First-principles data

amorphous InGaZnO4 with 6.9 OH per nm², band of the Ti-O stretch of O bonded to Ga and Ti (one mode per cell) at the reacting site after the step O-H* + TiCl4 → O-TiCl3* + HCl, 1.2 nm² cell by DFT (PBEsol) (remark: not checked against measurements; one small patch, and a learned potential made the glass; the product may have lower forms) -> infrared intensity (per cell, field normal to the surface) 30 km/mol
a-SiO₂ surface at a coverage of 4.1 OH/nm², band of the antisymmetric Si-O stretch of O bonded to two Si (one mode per cell) at the reacting site after the step O-H* + SiMe3(OMe) → O-SiMe2(OMe)* + CH4, slab model with a cell area of 1.5 nm² by DFT (PBEsol) (remark: not checked against measurements; one small patch, and a learned potential made the glass; the product may have lower forms; rough, from few k-points) -> infrared intensity (per cell, summed over both in-plane directions) 230 km/mol